Within SevenNet-l3i5 (machine-learned potential), NaAcPb₂Se₂S₂ (Imm2, No. 44) is found to have a highest Γ-point phonon frequency of the simulation cell of 199.6 cm^-1 and a ΔH_mix relative to NaAcPb₂S₄ (I4̄m2) and NaAcPb₂Se₄ (I4̄m2) of 5.212 meV per atom. Within PET-MAD-S 1.6 (machine-learned potential), Mo3W3Al8 (Amm2) is found to have a highest Γ-point phonon frequency of the simulation cell of 349.8 cm^-1. Within PET-OMat-S+D3(BJ) (machine-learned potential), Mg₄BeZnS₄Se₂ (Amm2, No. 38) is found to have a highest Γ-point phonon frequency of the simulation cell of 373.8 cm^-1. Within DFT-PBEsol, K₂SBr₅Cl (I4mm, No. 107) is found to have a highest Γ-point phonon frequency of the simulation cell of 321.2 cm^-1. NaLi₃Ca₄Tl₄Sn₄ (P4̄3m, No. 215) was studied in PET-MAD-S 1.6 (machine-learned potential), where its highest Γ-point phonon frequency of the simulation cell equals 233.0 cm^-1 and its ΔH_mix relative to NaCaTlSn (F4̄3m) and LiCaTlSn (F4̄3m) equals -0.017 meV per atom. Ca₃MgSO₃ (Amm2, No. 38) was studied in MACE-MPA-0 (machine-learned potential), where its highest Γ-point phonon frequency of the simulation cell equals 414.2 cm^-1. HfTiZr₂Co₂Si₄ (C222, No. 21) was studied in hybrid DFT (HSE06) (remark: doubtful: the result may have an error that comes from the set-up or the analysis), where its highest Γ-point phonon frequency of the simulation cell equals 507.8 cm^-1. NbVMo₂F₁₂ (I4/mmm, No. 139) was studied in PET-OMat-S (machine-learned potential) (remark: not the ground state), where its highest Γ-point phonon frequency of the simulation cell equals 630.3 cm^-1. K₅RbBr₆ (Cm, No. 8) was studied in r2SCAN+D4, where its highest Γ-point phonon frequency of the simulation cell equals 149.1 cm^-1 and its ΔH_mix relative to RbBr (R3m) and KBr (R3m) equals 0.588 meV per atom. K₂SBr₃Cl₃ (Fmm2, No. 42) was studied in PET-MAD-S 1.6+D3(BJ) (machine-learned potential), where its highest Γ-point phonon frequency of the simulation cell equals 348.7 cm^-1 and its ΔH_mix relative to K₂SCl₆ (Fm3̄m) and K₂SBr₆ (Fm3̄m) equals 5.522 meV per atom. TiVS₄ (I4₁md, No. 109) was studied in MACE-MPA-0 (machine-learned potential), where its highest Γ-point phonon frequency of the simulation cell equals 362.9 cm^-1. Within SevenNet-l3i5 (machine-learned potential), Pb₄SeS₂ (C2/m, No. 12) is found to have a highest Γ-point phonon frequency of the simulation cell of 211.7 cm^-1 and a ΔH_mix relative to Pb₄S₃ (R3̄m) and Pb₄Se₃ (R3̄m) of 1.124 meV per atom.